Formula; System; Functional; Remark; Result
adsorbed NH2 on Mo(110) with preadsorbed F at 7.1 atoms/nm²; supercell area of 1.12 nm²; r2SCAN+rVV10//rev-vdW-DF2; the same calculation in rev-vdW-DF2 missed its lab check on clean surfaces; "formation energy relative to NH3(g) and H2(g) -1.15 eV; change in E_ads with respect to the pristine surface (positive = less strongly bound) 0.15 eV"
Ru(CH3C(CH2)C(CH2)CH2)(CO)3 adsorbed on Ru(10-15); -; optB88-vdW//rev-vdW-DF2; "the same calculation in rev-vdW-DF2 missed its lab check; some starts fell apart, so it may be short-lived"; formation energy (reference phases: Ru(s), CH4(g), H2O(g), H2(g)) 6.74 eV